Crystal	Symmetry	Method	Bulk elastic modulus [GPa]
TaMn₂Si	Fm3̄m	r²SCAN	258
Sc₄Ge₃	I4̄3d	r²SCAN	87
Al₅Rh₄Nb	P4/mmm	r²SCAN	197
LaSbS₃	P2₁/c	r²SCAN+rVV10	30
Ba5PtAs2O	Cmc21	r²SCAN+rVV10	33
C₁₂H₁₀Cl₃N₂Sb	P1̄	r²SCAN+rVV10	18
NiLa₂O₄	P4₂/ncm	r²SCAN+U	137
BiPtCe	F4̄3m	r²SCAN+rVV10	91
(C₂H₆OS)(CH₂Cl₂)	P1̄	r²SCAN+rVV10	10
Zn₆NbTi₂	P6/mmm	r²SCAN	125
Ca5Co3Si4O16	P-1	r²SCAN+U	112
La2SnSe	I41/amd	r²SCAN+rVV10	59
CuPt₂W	P4/mmm	r²SCAN	249
Na4CdP2	R-3m	r²SCAN+rVV10	27
Mn₂La₂O₃Se₂	I4/mmm	r²SCAN	83
ZnNi₄	I4/m	r²SCAN	196